Calculated properties

1. SrGa2HfO6 (Imm2): PBE (remark: doubtful) hole mass (harmonic mean over directions) 1.470 m_e
2. NaAgSe (P4/nmm): revPBE (remark: doubtful: the gap is so narrow that the bands may be inverted) hole mass (harmonic mean over directions) 0.157 m_e
3. Sb6C5O5 (Cm): PBEsol (remark: doubtful: the gap is so narrow that the bands may be inverted) hole mass (harmonic mean over directions) 0.532 m_e
4. Pb3CdS4 (R-3m), +1% biaxial strain in the (0001) plane: PBE hole mass (harmonic mean over directions) 0.329 m_e, energy relative to the unstrained cell 1.238 meV/atom, mean in-plane stress, positive in tension 0.839 GPa